Computed values

Si dangling bond (backed by two Si and one O) near the interface of SiO2 on Si(001) (model 3), 0.7 Å into the Si from interface 2, total charge 0, reaction: Si• + H2 → Si-H + H | RPBE + transition-state theory with a kT/h prefactor (remark: one path at one site in one model; the released atom ends up bonded, not free; the same calculation in HSE06 missed its lab check) | log10 of the zero-point-corrected forward rate per second (at 125 °C): 10.0 | log10 of the zero-point-corrected forward rate per second (at 400 °C): 11.4